DFT results

## monoclinic (P21/c) HfO2 with La on 6.25% of the cation sites, Sc on 6.25% of the cation sites and compensating vacancies on 3.12% of the O sites, stress-free, one quasi-random Hf28La2Sc2O62 cell
DFT-r2SCAN results
remark: not checked against measurements
total energy difference with respect to the polar Pca2_1 polymorph: -38.8 meV per formula unit

## ZrO₂ in the antipolar Pbca phase with Si substituting on 3.12% of cation sites and uncompensated V_O on 1.56% of O sites, stress-free, Zr₃₁SiO₆₃ SQS supercell, one configuration
DFT (LDA) results
remark: not checked against measurements
total energy difference with respect to the polar Pca2_1 polymorph: 1.1 meV per formula unit

## antipolar orthorhombic (Pbca) Hf0.5Zr0.5O2 with Ga on 12.5% of the cation sites and Ta on 12.5% of the cation sites, stress-free, one quasi-random Hf12Zr12Ga4Ta4O64 cell
DFT-r2SCAN results
remark: not checked against measurements
total energy difference with respect to the polar Pca2_1 polymorph: 25.1 meV per formula unit

## Hf₀.₅Zr₀.₅O₂ in the tetragonal P42/nmc phase with 12.5% cerium substitution on the cation sublattice, stress-free, Hf₁₄Zr₁₄Ce₄O₆₄ SQS supercell, one configuration
DFT-PBEsol results
remark: the same calculation in r2SCAN+rVV10 missed its lab check
total energy difference with respect to the polar Pca2_1 polymorph: 25.4 meV per formula unit

## ZrO₂ in the tetragonal P42/nmc phase with 12.5% tellurium substitution on the cation sublattice, stress-free, Zr₂₈Te₄O₆₄ SQS supercell, one configuration
r2SCAN+rVV10 results
remark: this method missed its lab check
total energy difference with respect to the polar Pca2_1 polymorph: 63.9 meV per formula unit

## tetragonal (P42/nmc) ZrO₂ co-doped with 3.12 at.% Ca and 3.12 at.% Mo (cation basis), stress-free, Zr₃₀CaMoO₆₄ SQS supercell, one configuration
HSE06 on r2SCAN+rVV10 geometries results
remark: the same calculation in r2SCAN+rVV10 missed its lab check
total energy difference with respect to the polar Pca2_1 polymorph: 4.3 meV per formula unit

## HfO₂ in the antipolar Pbca structure with a cation-site Te doping level of 3.12%, stress-free, Hf₃₁TeO₆₄ SQS supercell, one configuration
DFT-PBEsol results
remark: not checked against measurements
total energy difference with respect to the polar Pca2_1 polymorph: -13.4 meV per formula unit

## non-polar orthorhombic (Pbcn) HfO2 with uncompensated vacancies on 6.25% of the O sites, stress-free, Hf32O60 cell
DFT-PBEsol results
remark: not checked against measurements
total energy difference with respect to the polar Pca2_1 polymorph: 98.7 meV per formula unit

## ZrO₂ in the tetragonal P42/nmc structure with La replacing 6.25% of the cations, charge-balanced by vacancies on 1.56% of the O sites, stress-free, Zr₃₀La₂O₆₃ SQS supercell, one configuration
HSE06 on r2SCAN+rVV10 geometries results
remark: the same calculation in r2SCAN+rVV10 missed its lab check
total energy difference with respect to the polar Pca2_1 polymorph: 4.1 meV per formula unit

## HfO₂ in the tetragonal P42/nmc structure with Mg replacing 9.38% of the cations, charge-balanced by vacancies on 4.69% of the O sites, stress-free, Hf₂₉Mg₃O₆₁ SQS supercell, one configuration
r2SCAN+rVV10 results
remark: this method missed its lab check; the tetragonal cell is distorted, and is tetragonal only on average; nearer to cubic than to tetragonal
total energy difference with respect to the polar Pca2_1 polymorph: -24.0 meV per formula unit

## antipolar orthorhombic (Pbca) ZrO2 with Al on 3.12% of the cation sites, Ga on 3.12% of the cation sites and compensating vacancies on 1.56% of the O sites, stress-free, one quasi-random Zr30AlGaO63 cell
r2SCAN+rVV10 results
remark: not checked against measurements
total energy difference with respect to the polar Pca2_1 polymorph: 3.7 meV per formula unit

## tetragonal (P42/nmc) ZrO2 with Ge on 3.12% of the cation sites, stress-free, one quasi-random Zr31GeO64 cell
DFT-r2SCAN results
remark: the same calculation in r2SCAN+rVV10 missed its lab check
total energy difference with respect to the polar Pca2_1 polymorph: 2.3 meV per formula unit